AgCuZn2 (I-4m2) by PET-OMat-S (machine-learned potential) => Voigt–Reuss–Hill shear modulus 22.84 GPa, Young's modulus (Voigt–Reuss–Hill average) 63.61 GPa, elastic constant C$_{11}$ 113.2 GPa, elastic constant C$_{12}$ 107.2 GPa, elastic constant C$_{13}$ 80.07 GPa, elastic constant C$_{33}$ 127.0 GPa